Computed values

According to r²SCAN, CrPd6Te2 (No. 119) has a bulk modulus of 109 GPa.